First-principles data

Calculations on niobium disulphide (NbS2) (P-3m1) (on the lattice of PtS2) with GFN1-xTB (tight binding) yield an average DOS within approximately ±0.2 eV of the Fermi level of 1.706 states/eV per atom and an average vF of 1.151 10⁵ m/s. Calculations on Ge2SiN4 (Fd-3m) with DFT (r2SCAN) yield a VRH shear modulus G of 213.3 GPa, a Hill-averaged Young's modulus of 508.6 GPa, a stiffness matrix element C11 of 472.1 GPa, a stiffness matrix element C12 of 177.1 GPa and a stiffness matrix element C44 of 273.0 GPa. With rev-vdW-DF2, we obtain for a 2D slab of WMoSe4 (tungsten molybdenum selenide) a minimum optical phonon frequency ω_min at the Γ point (imaginary modes negative) of 101.2 cm⁻¹. Calculations on Cu2SnSiO4 (P-3m1) with rVV10 yield an average DOS within approximately ±0.2 eV of the Fermi level of 0.310 states/eV per atom.